* gaseous PtMe⁺, singlet, cation of: methylplatinum: PBE0-D3(BJ)//ωB97X-D3(BJ) (remark: lacks the spin-orbit correction) ΔE(singlet → triplet) excluding zero-point energy 0.12 eV
* fully H-covered Si(111) surface (one terminal H per first-layer Si), band of the Si-H stretch of SiH bonded to three Si (the lower in wavenumber of 2 such; one mode per cell) at the reacting site after the step Si-H* + SiMe3(NMe2) → Si-SiMe3* + HNMe2, lateral cell size 1.2 nm²: r²SCAN+rVV10 (remark: the product may have lower forms) harmonic frequency 2133 cm-1, anharmonic wavenumber estimated from a Morse potential 2053 cm-1, ω_harm (D in place of H) 1533 cm-1
* the gas-phase dissociation Si(iPr)Cl3 → SiCl3 + iPr: PBE0-D3(BJ)//ωB97X-D3(BJ) (remark: not checked against measurements) energy required to break the bond at T = 0 K 3.54 eV
* hydroxylated m-HfO2(001) at a bridging OH coverage of 7.6 nm⁻², O atom (in C5H7O2; bonded to C, and to Hf of the surface) of reacted acetylacetone (enol) (split into C5H7O2 (on Hf) and H (on O)), adsorbed at an areal density of 0.95/nm²: PBEsol ΔSCF on r²SCAN+rVV10 geometries (remark: its lab check passed, but had no case like this; other products may be lower) O 1s binding energy (referenced to the vacuum level of the adsorbate-free surface, calibrated to one measured line) 536.47 eV, O 1s relative binding energy (substrate line set to zero) 1.07 eV